amorphous In-Ga-Zn oxide (In:Ga:Zn = 4:2:3), O atom (bonded to 2 In, 1 Ga and 1 Zn; 2.73 Å from the defect) at an O vacancy holding one H (charge -1; as H on metal; the missing O was bonded to 1 In, 1 Ga and 2 Zn; nearest metals Ga at 1.7 Å, Zn at 1.9 Å, Zn at 1.9 Å, In at 2.6 Å and Ga at 3.2 Å) / LAK on r2SCAN geometries (remark: such values missed their lab check; a learned potential made the glass; metals trap two of the electrons, and in HSE06 such forms are almost never as stable as charge +1; the sign means little, as η is near 1) / oxygen-17 quadrupolar coupling C_Q -2.56 MHz
H-terminated In$_{0.5}$Ga$_{0.5}$P(001)-(2×2), band of the bend of PH bonded to Ga, In and P (the lower in wavenumber of 2 such; one mode per cell) at the reacting site before the step Zn(CH3)2(g) + H* → ZnCH3* + CH4(g) (at a surface P atom; with one H on each dimer), 1.3 nm² surface cell / rev-vdW-DF2 / harmonic wavenumber 569 1/cm
Zr–N bond cleavage in Zr(OH)$_{3}$-NH$_{2}$ (a cluster model of the oxidized zirconium nitride surface) by F⁻ in aqueous solution, 3 added explicit waters, c(etchant) = 1 mol/L, via initial addition of the new group to the metal / r2SCAN-D4/SMD//B3LYP-D4 (remark: this method missed its lab check; the metal has fewer neighbors than in many solids, so may react far more easily than its film; the metal may hold too few waters; ωB97M-V's barriers on metals are below measured ones) / Gibbs energy of activation at 25 °C taken as the largest increase from the reactants or any preceding minimum 34.0 kJ/mol / log10 of the per-bond transition state theory rate in s⁻¹ at 25 °C in 1 M etchant 6.8
α-Al2O3 in R-3c, interstitial Pt, net spin 0 μB at charge 0 and 1 μB at charge -1, in a metastable form at charge 0 / DFT-HSE06 (remark: one charge is never the lowest (negative U); such values missed their lab check) / Franck–Condon relaxation energy in charge state 0 after a vertical transition from charge state -1 1.41 eV
aqueous [VO(H$_{2}$PO$_{4}$)(H$_{3}$PO$_{4}$)(OH)(H$_{2}$O)$_{2}$]⁺ ion, distorted octahedral, singlet, ligand bound by 2 phosphoryl O, protonated at phosphoryl O ×5; ligand, in any protonation state: phosphate / ωB97M-V/SMD//B3LYP-D4 with no outer waters / lowest Wiberg bond order from vanadium to the ligand's P-bound O 0.50 / highest Wiberg bond order from V to the ligand's phosphoryl O 0.55 / V–O(oxo) Wiberg bond order 2.22 / WBO(V–OH) 1.08 / lowest V–H2O bond order (Wiberg) 0.10 / max. WBI(V–OH2) 0.33
amorphous multicomponent oxide with In, Ga and Zn cations in a mole ratio of 2:3:1, O atom (neighbours Ga at 1.84 Å (which has 4 O), Ga at 1.87 Å (4 O), In at 2.17 Å (5 O); 2.86 Å from the defect) at an O vacancy (charge +2; the missing O was bonded to 2 Ga and 1 Zn; nearest metals Zn at 2.2 Å, In at 2.5 Å, Ga at 2.7 Å, Ga at 3.0 Å and Zn at 3.2 Å), broadened by 1 eV, energy scale aligned to the experimental peak of ZnO / r2SCAN with a full core hole (remark: not checked against measurements; a learned potential made the glass) / O K-edge XAS peak cross-section (1st of 2 peaks) 1.32 Mb / cross section at the 2nd of 2 maxima in the O K-edge NEXAFS 0.41 Mb
amorphous HfO$_{2}$ on an amorphous In$_{2}$O$_{3}$ substrate, O atom (bonded to 3 In at 2.02 to 2.05 Å; 3.1 Å from the defect's centre; 3.0 Å into the amorphous In2O3 from the interface) at an In vacancy with added 3 H (charge +2; 3.5 Å into the amorphous In2O3 from the interface) in a stack / HSE06 ΔSCF (remark: atoms' shifts narrowly missed their lab check; one small model of the interface; includes a wider rearrangement of the stack) / O 1s chemical shift relative to the same atom in the absence of the defect -0.23 eV
freestanding HfO$_{2}$ membrane with (101) faces and 5 cation layers, derived from the tetragonal P42/nmc polymorph, each surface loses 1 O per 45 Å² cell and gains 2 F per O lost, hkl referred to a 3.6 × 3.6 × 5.2 Å cell / PBEsol on r2SCAN+rVV10 geometries (remark: not checked against measurements; the bare film is only metastable; it may have no barrier to the lower form; only metastable) / substitution energy per O replaced with 2 F, relative to the clean slab, with HF as reactant and H$_{2}$O as by-product (negative if exothermic) -2.391 eV
Ia-3 phase of In$_{2}$O$_{3}$ in which phosphorus substitutes for 6.25% of the indium atoms (1.9×10²¹ dopants per cm³), ordered neutral dopants, site CN = 6 (O neighbors), undoped-host lattice (r2SCAN), site sym. 2, w/o SOC / TASK on r2SCAN geometries (remark: not checked against measurements; the host is distorted throughout the cell; one dopant per cell can't show mixed charge states) / number of free electrons per dopant atom 2
amorphous GaZnO_x (Ga/Zn = 1/5), O atom (bonded to 4 Zn; 2.94 Å from the defect) at interstitial H (charge -1; as H on metal; nearest metals Zn at 1.6 Å, Zn at 1.7 Å, Zn at 2.4 Å, Zn at 2.4 Å and Zn at 3.0 Å) / LAK on r2SCAN geometries (remark: such values missed their lab check; a learned potential made the glass; usually not the lowest form at this charge) / oxygen-17 quadrupolar coupling C_Q -3.12 MHz
single Y atom on free-standing ML 1T-HfSe$_{2}$ with a top-bottom Se vacancy pair at the shortest possible separation / HSE06+rVV10 on r2SCAN+rVV10 geometries (remark: the same calculation in r2SCAN+rVV10 missed its lab check; may not be converged; the empty opening is metastable) / saddle-point energy for passing through, measured from the free-atom limit -3.26 eV / transition-state energy for passing through the sheet, relative to an adatom on the pristine sheet 0.88 eV
GaN, Rh$_\text{i}$ defect, +1 charge state, spin-1, near-C_3v symmetry / DD-PBE0 on HSE06 geometries / sum of Ga atomic spin populations 0.09 electrons / sum of N atomic spin populations 0.54 electrons / sum of Rh atomic spin populations 1.38 electrons
Ru(acac)2(CO)$_{2}$* → Ru(CH$_{3}$C(O)CHC(CH$_{2}$)O)(acac)(CO)$_{2}$* + H* step on ruthenium (0001) bearing 5.0 adsorbed O atoms per nm², 1.59 nm² cell, acac: acetylacetonate / harmonic transition-state theory on r2SCAN+rVV10//rev-vdW-DF2 (remark: the same calculation in rev-vdW-DF2 missed its lab check on clean surfaces' barriers; may be too fast, as any rise to the separated fragments isn't counted) / log10 k$_{fwd}$ (s⁻¹) at 200 °C 12.8 / log10 k$_{fwd}$ (s⁻¹) at 300 °C 12.7 / log10 k$_{fwd}$ (s⁻¹) at 400 °C 12.7
monoclinic O$_{2}$Zr, N$_\text{O}$-C$_\text{O}$ associate, q = +2, 3-coordinate O site, point group C1 / DFT-r2SCAN / C-N bond distance at the defect site 1.230 Å / total spin magnetic moment 1 Bohr magnetons
surface dissociation step SiCl$_{2}$N(CH$_{3}$)$_{2}$* + * → SiClN(CH$_{3}$)$_{2}$* + Cl* on Si/Ti-terminated Ti$_{5}$Si$_{3}$(0001) / rev-vdW-DF2 (remark: not checked against measurements; the program warned about an electronic state) / reaction energy relative to isolated adsorbed species, without coadsorbate interactions -1.32 eV
Mo in Im-3m, randomly placed Cr atoms on Mo sites, 25.0 per 100 lattice sites, begun with parallel moments, atoms at rest, averaged over directions, two spin channels in parallel / LDA + Kubo-Greenwood on PBEsol geometries (remark: spin mixing could raise it; functionals differ widely on it; from only two cells) / ρ$_{0}$ 3.5 μΩ-cm / residual electrical resistivity normalized by defect concentration 0.14 μΩ cm per % of sites
Pd adatom on single-layer 1T-ZrS$_{2}$ / r2SCAN+rVV10 / nearest-neighbor S distance at the lowest-energy site 2.35 Å / vertical adatom height in the most favourable adsorption site, referenced to the clean surface's outermost atom 0.66 Å / QTAIM (Bader) charge at the minimum-energy site 0.04 e / abs(μ$_{spin}$) on the adatom (Hirshfeld, lowest site) 0.00 Bohr magnetons
Si(NH$_{2}$)(OH)$_{2}$-NHSiH$_{3}$ + N(CH$_{3}$)$_{4}$⁺/OH⁻ reaction in water (Si–N cleavage, silicon nitride cluster model), associative reaction path, 1 M etchant as a preformed complex, 3 added explicit waters / PBE0-D3(BJ)/SMD//B3LYP-D4 (remark: this method missed its lab check; the change with temperature is unreliable; probably overstates the barrier, as another protonated group would leave first; ωB97M-V's Si-N barriers are far below those from measured etch rates) / per-bond log10 TST rate (rate in s⁻¹) for 1 M preassociated etchant at T = 80 °C 3.8
SnS-type GeS monolayer, at -2% biaxial strain, in a form that is relaxed from a start with the two planes slid opposite ways, and the metals close together between the chalcogens, on the polar form's lattice / DFT-r2SCAN (remark: not checked against measurements; the gap closes away from the polar form, so it's sensitive to the k-mesh) / energy relative to the polar phase 93.69 meV per 4-atom cell
surface reaction SiH$_{3}$N(CH$_{3}$)$_{2}$* → SiH$_{2}$N(CH$_{3}$)$_{2}$* + H* over CoSi(100) (Co/Si termination) at a Me-amd coverage of 3.2 per nm², 1.56 nm² cell, Me-amd: N,N'-dimethylacetamidinate / optB88-vdW//rev-vdW-DF2 (remark: the same calculation in rev-vdW-DF2 missed its lab check on clean surfaces' barriers; it may split as it lands; the layer has a lower arrangement that the search missed) / activation energy from the adsorbed reactant 0.21 eV
amorphous GaZnO_x (Ga/Zn = 1/1), O atom (of those within 4 Å) whose 1s level changes most at an O vacancy (charge 0) / LAK with a full core hole on r2SCAN geometries (remark: such values missed their lab check; a learned potential made the glass; some sites include a lasting rearrangement of the glass) / ⟨E$_{onset}$⟩ of the O K edge (mean of 4 sites coordinated to 3 Ga, σ$_{abs}$ = 0.25 Mb, broadening 1 eV, aligned to exp. ZnO peak) 532.67 eV / mean O K-edge onset energy of the 6 sites coordinated by 1 Ga and 2 Zn (at a cross section of 0.25 Mb, 1 eV broadening, aligned to the experimental ZnO peak) 531.78 eV / mean O K-edge onset energy of the 5 sites coordinated by 1 Ga and 3 Zn (at a cross section of 0.25 Mb, 1 eV broadening, aligned to the experimental ZnO peak) 532.10 eV / E$_{centroid}$ (O K-edge XAS, 528–548 eV, 1 eV broadening, calibrated to expt. ZnO peak, avg. of 32 sites) 538.67 eV / center of gravity of the O K-edge absorption spectrum between 528 and 548 eV (broadened by 1 eV, calibrated against the measured peak of ZnO, lowest of 32 sites) 538.31 eV / highest of 32 site-resolved oxygen K-edge absorption centroids (taken from 528 to 548 eV, spectra broadened by 1 eV and calibrated to the experimental ZnO peak) 539.04 eV
the reaction Al(CH3)ClI* → Al(CH3)Cl* + I* on Al/Cu-terminated η2-CuAl(001) (axes b < c < a) / RPBE//rev-vdW-DF2 (remark: this method puts whole depositions too far uphill) / reaction energy relative to isolated adsorbed species, without coadsorbate interactions 0.08 eV
amorphous multicomponent oxide with In, Ga and Zn cations in a mole ratio of 3:2:1, 11 O atoms (those within 4 Å of the defect) at an O vacancy (charge +2; the missing O was bonded to 1 Ga and 3 Zn; nearest metals Zn at 2.4 Å, Zn at 2.5 Å, Zn at 2.6 Å, Ga at 2.7 Å and In at 3.1 Å) / DFT-r2SCAN (remark: not checked against measurements; a learned potential made the glass; without the cell's charged background, about 0.2 eV higher per unit of positive charge) / initial-state ⟨E$_{B}$(defect) − E$_{B}$(no defect)⟩ for the O 1s level of the same atoms 0.15 eV
cubic O$_{3}$Y$_{2}$ in Ia$\bar{3}$, no. 206, Hf$_\text{Y}$-F$_\text{O}$ associate, charge -1, spin 1/2, on the Y site with 6 O at a mean 2.28 Å, about C1 symmetry, nucleus: Y with 5 O at 2.22 to 2.36 Å and 1 F at 2.32 Å, with the most spin / PBEsol on HSE06 geometries / net spin within the atom's Voronoi cell 0.193 electrons